formula	space group	case	method	near-Fermi-level density of states (DOS, window half-width ≈ 0.4 eV) [states/eV per atom]
ordered Sn₀.₃₇₅Si₀.₁₂₅Ge₀.₅	P4̄3m, no. 215	antimony atom occupying a tin lattice site (Sb(Sn)), 1 in 12	LDA	0.144